First-principles data

Q: What does DFT-PBEsol give for a (1 1 0)-oriented TiNbSi4 surface in F222, no. 22 (8.3 Å film)?
A: The mean nearest-neighbor separation is 2.493 Å, the film thickness t from the outermost nuclear positions is 7.423 Å and the smallest interatomic separation is 2.425 Å.

Q: What does DFT (LDA) give for Hf4ZrN5 in Immm, no. 71?
A: The DOS within ~0.4 eV of EF is 0.297 states/eV per atom.

Task: estimate the PBE+D3(BJ) result for an isolated sheet of SnPtSSe3 in Pm, no. 6 (2 layers).
Answer: mean nearest-neighbor separation 2.505 Å, vertical distance between the top and bottom atoms 8.514 Å and mean interlayer spacing ⟨d⟩ 5.431 Å

Task: estimate the DFT-PBE result for CoNiSi2 in P2_1, no. 4.
Answer: unit-cell parameter a 4.460 Å, cell parameter along the b axis 4.467 Å and lattice constant c 4.469 Å

Task: estimate the PET-MAD-S 1.6 (machine-learned potential) result for a neutral Cu antisite on the Au site (Cu_Au) in L12 Cu3Au (32-atom cell, Cu-rich).
Answer: ΔEf 0.18 eV

As measured, undoped CdIn2S4 (spinel, Fd-3m) has a band gap of 2.3 eV.
Task: estimate the DFT-r2SCAN result for Ge substituting for In (site 1 of 2) in CdIn2S4 in Ama2 (1 in 8).
Answer: theoretical widest DOS gap near the Fermi level EF 0.912 eV and theoretical energy gap between occupied and unoccupied states 0.000 eV

Task: estimate the DFT-PBE result for SrCaCu2Sb2 in P-3m1.
Answer: formation energy per atom -0.69 eV per atom

Q: What does DFT-PBE give for In substituting for Ge in WGeSi in C2/m (1 in 12)?
A: The DOS within ~0.4 eV of EF is 0.221 states/eV per atom.

Q: What does DFT (LDA) give for TiVS4 in P2/m, no. 10 (remark: doubtful)?
A: The magnetic moment per atom is 0.00 Bohr magnetons per atom.

Q: What does DFT-PBEsol give for Ti on the Bi site (Ti_Bi) in LaBiAl2O6 in R32, no. 155 (1 in 4) (remark: doubtful)?
A: The cell spin magnetic moment is 0.999 μB.

Task: estimate the DFT-PBE result for Ga5AlSbAs5 in P2, no. 3.
Answer: formation energy per atom -0.32 eV per atom

Task: estimate the PET-OMat-S+D3(BJ) (machine-learned potential) result for spinel Y2MgS4.
Answer: incompressibility 66 GPa